Calculated properties

* Ca6MgCu22 (Fm-3m), interstitial H: r2SCAN net spin moment change of the simulation cell after inserting one hydrogen atom 0.00 μ_B
* Be4CuPt (F-43m, cubic), interstitial H (H_i): r2SCAN net spin moment change of the simulation cell after inserting one hydrogen atom 0.00 μ_B
* N5Nb3 (Cmcm, orthorhombic), interstitial H (H_i): r2SCAN net spin moment change of the simulation cell after inserting one hydrogen atom 0.00 μ_B
* TbYAs2 (P4/mmm), interstitial H: r2SCAN+rVV10 (remark: 4f moments left out) net spin moment change of the simulation cell after inserting one hydrogen atom 0.00 μ_B
* AgInTe2 (P-4m2, tetragonal), interstitial H (H_i): r2SCAN+rVV10 net spin moment change of the simulation cell after inserting one hydrogen atom 0.00 μ_B
* C3NbTaTi (Imm2, orthorhombic), interstitial H (H_i): r2SCAN net spin moment change of the simulation cell after inserting one hydrogen atom 0.00 μ_B
* BeCoCuSi (F-43m, cubic), interstitial H (H_i): r2SCAN net spin moment change of the simulation cell after inserting one hydrogen atom 2.61 μ_B
* Sc5Ti4Pt18 (F-43m), interstitial H: r2SCAN net spin moment change of the simulation cell after inserting one hydrogen atom -0.20 μ_B
* Lu2NiSi6 (C2/m, monoclinic), interstitial H (H_i): r2SCAN net spin moment change of the simulation cell after inserting one hydrogen atom 0.00 μ_B
* CrB (Pnma), interstitial H: r2SCAN net spin moment change of the simulation cell after inserting one hydrogen atom 0.28 μ_B
* orthorhombic BeN2Si, interstitial H (H_i): r2SCAN net spin moment change of the simulation cell after inserting one hydrogen atom 1 μ_B
* GaLiSn (P63mc, hexagonal), interstitial H (H_i): r2SCAN net spin moment change of the simulation cell after inserting one hydrogen atom 0.00 μ_B
* Ba6Mg19Al4 (F-43m), interstitial H: BEEF-vdW net spin moment change of the simulation cell after inserting one hydrogen atom 0.00 μ_B
* AlB2-type B2V (P6/mmm, hexagonal), interstitial H (H_i): revTPSS net spin moment change of the simulation cell after inserting one hydrogen atom 0.00 μ_B
* As3GeRh4 (Pm, monoclinic), interstitial H (H_i): r2SCAN net spin moment change of the simulation cell after inserting one hydrogen atom 0.00 μ_B
* LaCu13 (Fm-3c), interstitial H: r2SCAN net spin moment change of the simulation cell after inserting one hydrogen atom 0.00 μ_B
* Ge6PdY2 (C2/m, monoclinic), interstitial H (H_i): r2SCAN net spin moment change of the simulation cell after inserting one hydrogen atom 0.00 μ_B
* Co5FeSi2 (P4/mmm, tetragonal), interstitial H (H_i): r2SCAN net spin moment change of the simulation cell after inserting one hydrogen atom -0.39 μ_B
* GeMo2Si3 (P4mm, tetragonal), interstitial H (H_i): r2SCAN net spin moment change of the simulation cell after inserting one hydrogen atom 0.00 μ_B
* TaRhGe (F-43m), interstitial H: r2SCAN net spin moment change of the simulation cell after inserting one hydrogen atom 0.00 μ_B
* CrB-type BNi, interstitial H (H_i): revTPSS net spin moment change of the simulation cell after inserting one hydrogen atom 0.00 μ_B
* AcB6 (Pm-3m, cubic), interstitial H (H_i): revTPSS net spin moment change of the simulation cell after inserting one hydrogen atom 0.00 μ_B